Simulation summary

Crystal  System  Theory  Remark  Nuclear quadrupole coupling constant C_Q of ¹⁷O [MHz]  η<sub>Q</sub>
amorphous InGaZnO<sub>4</sub>  O atom (bonded to 1 In and 2 Ga; 3.11 Å from the defect) (the lower in coupling of 2 such) at an O vacancy holding one H (charge -1; as H on metal; the missing O was bonded to 3 In and 1 Zn; nearest metals Zn at 1.6 Å, In at 1.9 Å, In at 2.4 Å, In at 2.4 Å and Ga at 3.5 Å)  DFT-r2SCAN  such values missed their lab check; a learned potential made the glass; metals trap two of the electrons, and in HSE06 such forms are almost never as stable as charge +1  5.12  0.40